Q: What does r2SCAN+U give for CaTi2O4-type MgCr₂O₄?
A: The phonon mean free path at 50% cumulative lattice thermal conductivity at 600 K (BTE, r2SCAN+U) is 13.7 nm and the Γ_4ph/Γ_total of heat-carrying phonons at 600 K (r2SCAN+U, BTE) is 19.1 %.